Simulation summary

Compound	Space group	System	Theory	Remark	Result
BaSrMnZn2As2O2	I4mm	+0.5% biaxial strain in the (001) plane	HSE06	-	net spin moment 0.55 μB per atom
Al₅GaAs₅Se	P1	-	PET-OMat-S (machine-learned potential)	without LO-TO splitting	maximum zone-center phonon frequency (no LO-TO splitting) 290 cm^-1